{"formula": "Y4Co3Al16", "sg": "P4/mmm", "xc": "DFT (r2SCAN)", "interband part of Im ε(ω) at a photon energy of 0.5 eV": 34, "interband part of Im ε(ω) at a photon energy of 0.75 eV": 35, "interband part of Im ε(ω) at a photon energy of 1 eV": 41, "interband part of Im ε(ω) at a photon energy of 1.25 eV": 28, "interband part of Im ε(ω) at a photon energy of 1.5 eV": 29, "interband part of Im ε(ω) at a photon energy of 2 eV": 24}